First-principles data

| formula | system | theory | remark | reaction energy relative to the gas-phase molecule and the pristine glass (negative = exothermic) [eV] |
|---|---|---|---|---|
| ZrSiO4 (amorphous) | reaction Zr-O + NH3 → Zr-NH2 + H-O of one molecule with one Zr-O bond, local geometry of one site picked for low-energy transition and final states: 1.93 Å bond from the attacked Zr (7 O ligands) to the leaving O (bound to 2 Zr, 116° apart) | PBE0-D3(BJ) on r²SCAN+rVV10 geometries | the same calculation in r2SCAN+rVV10 missed its lab check on reaction energies; a learned potential made the glass; other bonds change too; the search is unsure in glasses with a metal; the attacked bond doesn't fully break | -0.93 |